DFT results

B1-phase Al0.83Sc0.17N with Ga occupying 33.3% of cation sites, 0 GPa, Al24Ga16Sc8N48 quasirandom supercell, single configuration; DFT-r2SCAN (remark: the same calculation in HSE06 missed its lab check); theoretical band gap E_g (counting any defect levels) 2.86 eV
monoclinic P21/c HfO2 co-doped with La (3.12%) and Ta (3.12%) on the cation sublattice, 0 GPa, Hf30LaTaO64 quasirandom supercell, single configuration; HSE06 on r2SCAN+rVV10 geometries (remark: not checked against measurements); theoretical band gap E_g (counting any defect levels) 5.26 eV